Simulation summary

According to r2SCAN, mode I cleavage on (100) in zirconium trialuminide (ZrAl<sub>3</sub>) in I4/mmm (D023 structure, cut between atomic planes 2.00 Å apart, with Zr and Al outermost on both sides) has a broken-bond density of 46.5 per nm² and a longitudinal elastic constant normal to the plane of 226 GPa. At the r2SCAN level, mode I cleavage on (0001) in Ti<sub>2</sub>AlN in P6<sub>3</sub>/mmc (MAX-phase structure, cut between atomic planes 2.24 Å apart, with Ti outermost on one side and Al on the other) shows a broken-bond density of 39.1 per nm² and a longitudinal elastic constant normal to the plane of 312 GPa.